Task: estimate the rev-vdW-DF2 result for SbGaSe2Te (R3m) (at 2 GPa) (remark: doubtful: the average over energy may be far from the value at the Fermi level itself, and can even change the other way).
Answer: near-Fermi-level density of states (DOS, window half-width ≈ 0.2 eV) 0.311 states/eV per atom

Task: estimate the evGW0@r2SCAN result for tetragonal Rb2SnCl4I2 (I4/mmm, #139).
Answer: calculated lowest direct band-gap energy E_dir 3.939 eV and median energy of optical excitations 10.77 eV

Q: What does r²SCAN give for SrTa4O11 (P6322) (+2% uniaxial strain along [1-100], other dimensions held)?
A: The CBM effective mass is 1.94 m0.

Task: estimate the DFT-LDA result for tetragonal Zn3NbAu4 (P4/mmm, #123).
Answer: near-Fermi-level density of states (DOS, window half-width ≈ 0.2 eV) 0.392 states/eV per atom

Task: estimate the DFT-LDA result for tetragonal In5N2P2Sb (I-4m2, #119).
Answer: near-Fermi-level density of states (DOS, window half-width ≈ 0.2 eV) 0.178 states/eV per atom

Q: What does PET-OMat-S (machine-learned potential) give for monoclinic Fe2Cu4SeS3 (Cm, #8)?
A: The cell volume per atom is 14.1 Å3/atom.

Q: What does GGA-PBEsol give for monoclinic Hf2Al2C3 (C2/m, #12)?
A: The cell volume per atom is 12.5 Å3/atom.

Task: estimate the r2SCAN+rVV10 result for Y3Co7Cu2 (R-3m).
Answer: net spin moment 0.73 Bohr magnetons per atom

Task: estimate the LAK result for orthorhombic Cs4Ca2Cl4IBr3 (Amm2, #38) (uniaxial strain ε = -0.5% along [010]).
Answer: calculated lowest direct band-gap energy E_dir 4.801 eV

Q: What does r²SCAN give for infinite-layer LaNiO2?
A: The cell volume per atom is 13.1 Å3/atom.

Task: estimate the HISS result for tetragonal NdNb2Al4 (I4/mmm, #139).
Answer: near-Fermi-level density of states (DOS, window half-width ≈ 0.2 eV) 0.538 states/eV per atom, spin polarisation in the vicinity of the Fermi level -36.67 % and largest atomic spin magnetic moment 3.050 μ_B

Q: What does r²SCAN give for cubic Cu4As6N12O (I-43m, #217) (3 GPa)?
A: The lattice parameter along the a axis is 8.327 Å, the crystallographic density Dx is 5.107 g cm⁻³, the mean nearest-neighbor separation is 1.830 Å, the smallest first-neighbour distance of nitrogen is 1.780 Å, the longest N–neighbour distance in the first coordination sphere is 2.008 Å and the volume change is -2.208 %.